First-principles data

1. Ca4MnO5 [R-3m]: HSE06 hybrid DFT largest local moment 4.34 μB, μ_0M_s 0.00 T, E(lowest non-FM order) − E(FM) -11 meV per magnetic atom